Computed values

| compound | case | method | remark | log10 of the reaction rate per free site in s⁻¹ from the gas at 1 Torr and 400 °C | log10 of the reaction rate per free site in s⁻¹ from the gas at 1 Torr and 600 °C | log10 of the reaction rate per free site in s⁻¹ from the gas at 1 Torr and 800 °C | log10 of the reaction rate per free site in s⁻¹ from the gas at 1 Torr and 1000 °C | log10[k(400 °C)/s⁻¹], starting from the adsorbed state | log10[k(600 °C)/s⁻¹], starting from the adsorbed state |
|---|---|---|---|---|---|---|---|---|---|
| otherwise Br-passivated Si(001)-2×1 surface | reaction SiH2Cl2(g) → SiHCl2* + H* (dissociative adsorption) at the two atoms of one dimer (bare Si and bare Si), 2.36 nm² surface cell | transition-state theory on HSE06-D3(BJ)//r2SCAN+rVV10 with a CCSD(T) cluster correction | r2SCAN+rVV10 missed its lab check on barriers | 1.7 | 1.6 | 1.5 | 1.5 | 8.4 | 9.3 |